Calculated properties

* bilayer of α-In2Se3 (fourfold side up) on α-In2Se3 (fourfold side down) sliding from AbBcA BcAaB to AbBcA CaBbC stacking, site order: bottom to top, uppercase = anion: DFT (LDA) (remark: not checked against measurements; the LDA lacks long-range dispersion) interlayer binding energy (in AbBcA BcAaB stacking) 12.34 meV/Å²
* 4-layer stack of BN in Ab Ca Ac Ca stacking, site order: bottom to top, uppercase = anion: r²SCAN+rVV10 (remark: not checked against measurements) interlayer adhesion energy per interface 21.14 meV/Å², electrostatic potential difference (vacuum above minus vacuum below) -120.2 mV, P_2D (out of plane, positive upward) -1.064 pC/m